## Al2 Mn1 Sc1 Si1 Zr1 in Cmc2₁
r2SCAN results
max. atomic moment: 3.26 μ_B
magnetisation μ_0M: 0.00 T
Fermi-level spin polarization magnitude: 0.00 %
min(E_non-FM) − E_FM: -145 meV per magnetic atom